DFT results

Crystal	Case	Theory	Remark	Result
interstitial B at the Σ9 (221)[1-10] STGB in NiAl (CsCl type)	one solute atom per 0.74 nm²	GGA-PBEsol	not checked against measurements; the cut leaves faces that lie above the crystal's plain ones	change in ideal work of separation per segregant atom, Rice-Wang thermodynamic model, segregant at its most favourable site on either fracture surface (negative if embrittling) -2.09 eV
S at the Mo(110)/Ru(0001) coincidence interface	one solute atom per 1.05 nm², matched at 15:16 surface cells, rotated by 24.7°, Ru strained by 3% and 0.9%	GGA-PBEsol	the same calculation in r2SCAN missed its lab check; an idealized interface, with no sites tried inside the Ru	solute-induced change in the work of separation per solute atom in the Rice-Wang model, solute on the Mo side after fracture (negative = embrittling) -2.82 eV
P at the Cu(111)/TaN(0001) coincidence interface with N-terminated WC-type TaN	one solute atom per 0.66 nm², matched at 4:3 surface cells, rotated by 30°, TaN strained by -0.6% and -0.6%	GGA-PBEsol	the same calculation in r2SCAN missed its lab check; an idealized interface, with no sites tried inside the TaN; the fracture surfaces are metastable	Rice-Wang embrittlement energy per solute atom, signed negative for embrittlers and positive for cohesion enhancers, solute ending up on the TaN fracture surface -0.92 eV
F segregant at the Σ11 (113)[1-10] STGB in fcc Ir	one solute atom per 0.86 nm²	RPBE	only its sign in r2SCAN was checked against measurements	change in ideal work of separation per segregant atom, Rice-Wang thermodynamic model, segregant at its most favourable site on either fracture surface (negative if embrittling) -3.75 eV
P at the Σ9 symmetric tilt grain boundary with [1-10] tilt axis and (114) habit plane in fcc Rh	one solute atom per 1.23 nm²	r²SCAN	only its sign was checked against measurements; the host has moments that may be an artifact; the fracture surfaces are metastable	Rice-Wang change in work of separation per solute atom, solute left in its as-cleaved position (negative if embrittling) -0.77 eV; areal change in separation energy caused by the solute, with no solute rearrangement to other sites on the fracture surface -0.10 J m-2
carbon solute at the Σ9 (114)[1-10] coincidence-site-lattice symmetric tilt boundary in bcc tungsten	one solute atom per 0.85 nm²	RPBE	only its sign in r2SCAN was checked against measurements	Rice-Wang change in work of separation per solute atom, solute left in its as-cleaved position (negative if embrittling) 0.28 eV
fluorine at the coincidence-lattice interface of tungsten (110) with the nitrogen-terminated (111) face of TiN	one solute atom per 0.99 nm², matched at 14:13 surface cells, rotated by 0.8°, TiN strained by 0.8% and -2.2%	r²SCAN	this method missed its lab check; an idealized interface, with no sites tried inside the TiN	Rice-Wang embrittlement energy per solute atom, signed negative for embrittlers and positive for cohesion enhancers, solute ending up on the TiN fracture surface -2.33 eV; ΔW_sep (solute on the TiN fracture surface) -0.38 J m-2
interfacial Ru in the Mo(110)/Si3N4(0001) coincidence interface (beta polymorph of Si3N4)	one solute atom per 1.05 nm², matched at 15:2 surface cells, rotated by 19.5°, Si3N4 strained by 3.6% and 1.5%	RPBE	the same calculation in r2SCAN missed its lab check; an idealized interface, with no sites tried inside the Si3N4; the fracture surfaces are metastable	solute-induced change in the work of separation per solute atom in the Rice-Wang model, solute on the Mo side after fracture (negative = embrittling) 0.65 eV
P substituting for Si at the coincidence interface of Si-terminated CoSi2(111) with β-Si3N4(0001)	one solute atom per 0.49 nm², matched at 4:1 surface cells, rotated by 0°, Si3N4 strained by -1.2% and -1.2%	r²SCAN	this method missed its lab check; an idealized interface, with no sites tried inside the Si3N4; the fracture surfaces are metastable	Rice-Wang embrittlement energy per solute atom, signed negative for embrittlers and positive for cohesion enhancers, solute ending up on the CoSi2 fracture surface -0.92 eV; ΔW_sep (solute on the CoSi2 fracture surface) -0.30 J m-2
RuAl (CsCl prototype), Σ3 (112)[1-10] symmetric tilt grain boundary, Cl on Ru site	one solute atom per 0.87 nm²	r²SCAN	not checked against measurements; the host has moments that may be an artifact	change in ideal work of separation per segregant atom, Rice-Wang thermodynamic model, segregant at its most favourable site on either fracture surface (negative if embrittling) -4.90 eV; change in work of separation per area, solute in the most favourable surface site on either side of the fracture -0.90 J m-2; FS segregation energy of the solute from a substitutional site in bulk RuAl, minimum-energy site on either fracture surface (negative = bound) -5.78 eV
interstitial O at the coincidence interface of RuAl(110) with Ta-terminated WC-type TaN(0001)	one solute atom per 1.51 nm², matched at 6:10 surface cells, rotated by 24.7°, TaN strained by 1.6% and -0.5%	RPBE	the same calculation in r2SCAN missed its lab check; an idealized interface, with no sites tried inside the TaN; the conductor would break within itself first	Rice-Wang embrittlement energy per solute atom, signed negative for embrittlers and positive for cohesion enhancers, solute ending up on the RuAl fracture surface -0.78 eV
Si solute at the Σ5(310)[001] STGB in fcc Cu	one solute atom per 0.81 nm²	r²SCAN	only its sign was checked against measurements	Rice-Wang change in work of separation per solute atom, solute left in its as-cleaved position (negative if embrittling) -0.01 eV; areal change in separation energy caused by the solute, with no solute rearrangement to other sites on the fracture surface 0.00 J m-2
interstitial H at the coincidence interface of tetragonal MoSi2(110) with N-terminated TiN(111)	one solute atom per 0.71 nm², matched at 4:9 surface cells, rotated by 0.1°, TiN strained by 0.9% and 0.6%	r²SCAN	this method missed its lab check; an idealized interface, with no sites tried inside the TiN; the fracture surfaces are metastable	Rice-Wang embrittlement energy per solute atom, signed negative for embrittlers and positive for cohesion enhancers, solute ending up on the TiN fracture surface -1.19 eV; ΔW_sep (solute on the TiN fracture surface) -0.27 J m-2
sulfur at the coincidence-lattice interface of rhodium (111) with the titanium-terminated (111) face of TiN	one solute atom per 1.00 nm², matched at 16:13 surface cells, rotated by 13.9°, TiN strained by -0.4% and -0.4%	r²SCAN	this method missed its lab check; an idealized interface, with no sites tried inside the TiN; the conductor would break within itself first	solute-induced change in the work of separation per solute atom in the Rice-Wang model, solute on the Rh side after fracture (negative = embrittling) -2.77 eV; ΔW_sep per unit area, solute staying with the Rh slab on separation -0.44 J m-2
O interstitial at the Σ11 (113)/[1-10] symmetric tilt GB in CoSi2 (fluorite structure)	one solute atom per 0.94 nm²	RPBE	not checked against measurements; the fracture surfaces are metastable	Rice-Wang change in work of separation per solute atom, solute left in its as-cleaved position (negative if embrittling) 0.49 eV
N at the Mo(110)/TaN(0001) coincidence interface with Ta-terminated WC-type TaN	one solute atom per 1.05 nm², matched at 15:14 surface cells, rotated by 0.4°, TaN strained by 1.4% and -0.7%	r²SCAN	this method missed its lab check; an idealized interface, with no sites tried inside the TaN; the host has moments that may be an artifact	Rice-Wang embrittlement energy per solute atom, signed negative for embrittlers and positive for cohesion enhancers, solute ending up on the TaN fracture surface -1.10 eV; ΔW_sep (solute on the TaN fracture surface) -0.17 J m-2
S-for-Ni substitution at the Σ5 (210)[001] STGB of fluorite NiSi2	one solute atom per 1.30 nm²	RPBE	not checked against measurements; the cut leaves faces that lie above the crystal's plain ones	Rice-Wang change in work of separation per solute atom, solute left in its as-cleaved position (negative if embrittling) -1.36 eV
Ta at the (11-24)[1-100] symmetric tilt grain boundary in hcp Ru	one solute atom per 0.65 nm²	r²SCAN	only its sign was checked against measurements; the host has moments that may be an artifact	change in ideal work of separation per segregant atom, Rice-Wang thermodynamic model, segregant at its most favourable site on either fracture surface (negative if embrittling) 0.00 eV; change in work of separation per area, solute in the most favourable surface site on either side of the fracture 0.00 J m-2
Cl substituting for Al at the coincidence interface of Al3Sc(111) with N-terminated WC-type TaN(0001)	one solute atom per 0.87 nm², matched at 1:4 surface cells, rotated by 0°, TaN strained by -1.6% and -1.6%	GGA-PBEsol	the same calculation in r2SCAN missed its lab check; an idealized interface, with no sites tried inside the TaN; the fracture surfaces are metastable; the conductor would break within itself first	Rice-Wang embrittlement energy per solute atom, signed negative for embrittlers and positive for cohesion enhancers, solute ending up on the TaN fracture surface -2.45 eV
IrAl (CsCl prototype), Σ3 (112)[1-10] symmetric tilt grain boundary, Si on Al site	one solute atom per 0.88 nm²	r²SCAN	not checked against measurements	change in ideal work of separation per segregant atom, Rice-Wang thermodynamic model, segregant at its most favourable site on either fracture surface (negative if embrittling) -0.98 eV; change in work of separation per area, solute in the most favourable surface site on either side of the fracture -0.18 J m-2; FS segregation energy of the solute from a substitutional site in bulk IrAl, minimum-energy site on either fracture surface (negative = bound) -1.47 eV
Re at the Σ11 (113)[1-10] symmetric tilt grain boundary in bcc Mo	one solute atom per 0.99 nm²	GGA-PBEsol	only its sign in r2SCAN was checked against measurements	change in ideal work of separation per segregant atom, Rice-Wang thermodynamic model, segregant at its most favourable site on either fracture surface (negative if embrittling) 0.33 eV
S at the coincidence interface of Rh(111) with Ta-terminated WC-type TaN(0001)	one solute atom per 1.00 nm², matched at 16:13 surface cells, rotated by 13.9°, TaN strained by 1.5% and 1.5%	GGA-PBEsol	the same calculation in r2SCAN missed its lab check; an idealized interface, with no sites tried inside the TaN; the conductor would break within itself first	solute-induced change in the work of separation per solute atom in the Rice-Wang model, solute on the Rh side after fracture (negative = embrittling) -2.71 eV
interstitial fluorine at the commensurate interface between Al3Sc(111) and the nitrogen-terminated TiN(111) surface	one solute atom per 0.87 nm², matched at 1:4 surface cells, rotated by 0°, TiN strained by -3.4% and -3.4%	RPBE	the same calculation in r2SCAN missed its lab check; an idealized interface, with no sites tried inside the TiN; the fracture surfaces are metastable; the conductor would break within itself first	Rice-Wang embrittlement energy per solute atom, signed negative for embrittlers and positive for cohesion enhancers, solute ending up on the Al3Sc fracture surface -1.58 eV
S substituting for Si at the coincidence interface of C54 TiSi2(001) with Ti-terminated TiN(111)	one solute atom per 1.38 nm², matched at 7:19 surface cells, rotated by 4.2°, TiN strained by -3.1% and -3.6%, with a the shortest axis and c the longest	r²SCAN	this method missed its lab check; an idealized interface, with no sites tried inside the TiN; may not be fully relaxed; the host has moments that may be an artifact; the interface was relaxed in a higher electronic state; the conductor would break within itself first	Rice-Wang embrittlement energy per solute atom, signed negative for embrittlers and positive for cohesion enhancers, solute ending up on the TiSi2 fracture surface -0.52 eV; ΔW_sep (solute on the TiSi2 fracture surface) -0.06 J m-2